{"compound": "Ru3Mo", "space_group": "P63/mmc", "method": "MACE-MPA-0 (machine-learned potential)", "ΔE_f [eV/atom]": -0.1}
{"compound": "Y2Se3", "space_group": "C2/c", "method": "DFT-PBEsol", "ΔE_f [eV/atom]": -1.9}
{"compound": "ZnYAgCa", "space_group": "P4mm", "method": "hybrid DFT (HSE06)", "remark": "doubtful: it includes the strain energy of another functional's geometry", "ΔE_f [eV/atom]": -0.3}
{"compound": "TiScN", "space_group": "P3m1", "method": "r²SCAN-L", "ΔE_f [eV/atom]": -1.3}
{"compound": "Ag2ZnSiTe4", "space_group": "I-42m", "method": "PET-OMat-S+D3(BJ) (machine-learned potential)", "ΔE_f [eV/atom]": -0.1}
{"compound": "ZnBe4Se5", "space_group": "R3m", "method": "SCAN", "remark": "doubtful: it includes the strain energy of another functional's geometry", "ΔE_f [eV/atom]": -0.9}
{"compound": "Ru4S3OCl4", "space_group": "P3m1", "method": "BEEF-vdW", "remark": "doubtful: it relaxed to a cell whose proportions differ from the given one's by over 8%", "ΔE_f [eV/atom]": -0.5}
{"compound": "BaPd2Al", "space_group": "P63/mmc", "method": "SCAN", "ΔE_f [eV/atom]": -0.8}
{"compound": "Y2BiTe", "space_group": "R-3m", "method": "SevenNet-l3i5 (machine-learned potential)", "ΔE_f [eV/atom]": -1.1}
{"compound": "ZnLiBa4", "space_group": "P4/mmm", "method": "optPBE-vdW", "ΔE_f [eV/atom]": -0.1}
{"compound": "BeGeAs2", "space_group": "I-42d", "method": "hybrid DFT (HSE06)", "ΔE_f [eV/atom]": -0.3}
{"compound": "NiTaGe", "space_group": "P-6m2", "method": "WC", "remark": "doubtful: it includes the strain energy of another functional's geometry", "ΔE_f [eV/atom]": -0.3}